Task: estimate the DFT-HSE06 result for Cu2PdY3(110) surface (space group P4/mmm) (7.3 Å film).
Answer: N(E) within ~0.2 eV of EF 0.678 states/eV per atom

Q: What does HISS give for Hf substituting for Sr (16-fold site) in Sr3Ag11 (space group C2/m) (1 in 6)?
A: The N(E) within ~0.4 eV of EF is 0.344 states/eV per atom.

Q: What does DFT-PBEsol give for the (010) surface plane of K2Ti2O5 (potassium dititanate) (space group C2/m) (3.8 Å film)?
A: The surface formation energy is 0.50 J m-2.

Q: What does DFT-HSE06 give for Ru2BaO6(100) surface (space group Pbam) (6.0 Å film)?
A: The E_vac − EF is 4.37 eV.

Task: estimate the DFT-HSE06 result for AlPt5(110) surface (space group P4/mmm) (9.8 Å film).
Answer: theoretical band-gap energy 0.00 eV

Task: estimate the DFT-r2SCAN result for InPtSr(10-10) surface (space group P-62m) (6.6 Å film).
Answer: avg. NN distance rNN 2.873 Å, film thickness (nucleus to nucleus) 5.355 Å and shortest interatomic distance d_min 2.748 Å

Task: estimate the TM result for SrRbSb(101) surface (space group P4/nmm) (9.3 Å film).
Answer: surface formation energy 0.36 J m-2

Task: estimate the HISS result for RhRuTe4 (space group P21/c).
Answer: theoretical band-gap energy 0.00 eV

Task: estimate the HSE06+D3 result for Ge4Ga4Bi4Se3S (space group P3m1).
Answer: theoretical density 6.120 g/cm3, avg. NN distance rNN 2.507 Å, lattice parameter along the a axis 8.038 Å, unit-cell edge length c 8.120 Å, mean nearest-neighbour (NN) distance of selenium for a coordination number of 3 2.548 Å and mean nearest-neighbour (NN) distance of sulfur for a coordination number of 3 2.435 Å

Q: What does DFT (LDA) give for alpha-stannous oxide?
A: The N(E) within ~0.4 eV of EF is 0.069 states/eV per atom.

Task: estimate the DFT-PBEsol result for Al3PtRu2(101) surface (space group P4/mmm) (5.7 Å film) (remark: doubtful).
Answer: N(E) within ~0.2 eV of EF 0.707 states/eV per atom

Q: What does r2SCAN+rVV10 give for the (10-10) surface of Ni5Al (space group P-62m) (11.2 Å film)?
A: The N(E) within ~0.2 eV of EF is 0.969 states/eV per atom, the electron spin polarization in an energy window around EF is -58.17 % and the highest spin moment of any atom is 0.724 μ_B.